{"formula": "ordered Hf0.5Zr0.5PI0.25Cl0.75", "case": "2D form", "xc": "DFT-PBEsol", "energy of mixing from HfZrP2Cl2 and HfZrP2I2 as such sheets [meV/atom]": 0.947}